First-principles data

One Ar atom in amorphous SiO2 (at one cell's bottleneck, in a ring of 7 Si and 7 O atoms, centred 2.08 Å from the nearest atom of the undisturbed glass, closest contact Ar to O 2.70 Å) was studied in rev-vdW-DF2 on r²SCAN+rVV10 geometries (remark: not checked against measurements; a learned potential made the glass), where its barrier to permeation (highest point of the easiest path through the glass, relative to the free gas) equals 1.05 eV and its barrier to diffusion (highest point of the easiest path through the glass, relative to the lowest site) equals 1.24 eV.